TaOTe (#31) | DFT (PBEsol) | density of states within about 0.2 eV of the Fermi level: 0.602 states/eV per atom
WVS₂Se₂ (#156) | DFT-LDA | density of states within about 0.2 eV of the Fermi level: 0.535 states/eV per atom | spin polarisation near the Fermi level: -8.75 % | largest spin moment on one atom: 0.248 μB
NbSi₃C₂Ge₂ (#8) | GFN1-xTB (tight binding) | density of states within about 0.2 eV of the Fermi level: 0.803 states/eV per atom | shear modulus (Hill average): 38.33 GPa | Young's modulus (Hill average): 101.2 GPa | Poisson's ratio (Hill average): 0.321 | longitudinal speed of sound in a polycrystal: 5.568 km/s | transverse speed of sound in a polycrystal: 2.861 km/s
Ta₂AsP (#44), -2.25% isotropic strain within the (001) plane | DFT-LDA | density of states within about 0.2 eV of the Fermi level: 0.142 states/eV per atom
CoAgCu₂Al₆ (#156), under +4.5% shear between [1-100] and [11-20] | DFT (PBEsol) | density of states within about 0.2 eV of the Fermi level: 0.209 states/eV per atom | energy relative to the unstrained cell: 5.503 meV/atom | shear stress: 2.670 GPa
Tl2Ga2SeTe3 (Pmm2), at 4.5 GPa | DFT (PBE) | density of states within about 0.2 eV of the Fermi level: 0.319 states/eV per atom
ScVBr6 (P-31m), -2% uniaxial strain along [1-100] | optB88-vdW | density of states within about 0.2 eV of the Fermi level: 0.735 states/eV per atom | spin polarisation near the Fermi level: 100 % | largest spin moment on one atom: 1.903 μB
GaB₃N₂As₂ (#8), same cell size and shape as GaB₃N₂P₂ | r2SCAN+D3(BJ) | density of states within about 0.2 eV of the Fermi level: 0.108 states/eV per atom
Ni₂CuSn (#216) | r2SCAN meta-GGA | density of states within about 0.2 eV of the Fermi level: 0.532 states/eV per atom | mean Fermi velocity: 6.447 10⁵ m/s
In₃AlNSb₃ (#25), (001) plane strained biaxially by +1%, remaining dimensions unchanged | AM05 | density of states within about 0.2 eV of the Fermi level: 0.208 states/eV per atom
HfZr₂Nb₂N₅ (#160), +1.6% isotropic strain within the (0001) plane | optB86b-vdW | density of states within about 0.2 eV of the Fermi level: 0.360 states/eV per atom
NiZn₂Te₃ (#44) | DFT (PBE) | density of states within about 0.2 eV of the Fermi level: 0.718 states/eV per atom
Ca₃Hf₃Al₂C₂ (#115) | RPBE | density of states within about 0.2 eV of the Fermi level: 0.337 states/eV per atom
ScTaPd₆ (#123), +1.5% uniaxial strain parallel to [110] | DFT (PBE) (remark: doubtful) | density of states within about 0.2 eV of the Fermi level: 0.249 states/eV per atom
CuInO₂ (#99), at 8 GPa | r2SCAN+D4 | density of states within about 0.2 eV of the Fermi level: 0.259 states/eV per atom
PdNi (#129) | DFT (PBE) (remark: doubtful) | density of states within about 0.2 eV of the Fermi level: 1.335 states/eV per atom